Simulation summary

Q: What does r2SCAN on r2SCAN+rVV10 geometries give for a surface Al atom (bonded to 3 O and 2 Cl; 1.9 Å below the adsorbate-free surface's top heavy atom) beside the adsorbed product of the step O-H* + Zr(NMe2)4 → O-Zr(NMe2)3* + HNMe2 on chlorinated α-Al2O3(0001) slab with a terminal Cl density of 5.1 nm⁻² and a bridging OH density of 5.1 nm⁻² (surface coverage 0.73 nm⁻²) (remark: the product may have lower forms)?
A: The ground-state Bader charge of Al is 2.47 e and the net Bader charge of the core-ionized aluminum atom, core-hole charge included is 2.78 e.

Task: estimate the r2SCAN on r2SCAN+rVV10 geometries result for a surface Al atom (bonded to 3 N, and to Cl of the adsorbate; level with the adsorbate-free surface's top heavy atom) beside intact adsorbed SiHCl3 on clean AlN(10-10) (surface coverage 1.08 nm⁻²) (remark: partly dissociated, with a bond stretched by over 18%; at best metastable, as a reacted form is lower).
Answer: ground-state Bader charge of Al 2.39 e and net Bader charge of the core-ionized aluminum atom, core-hole charge included 2.64 e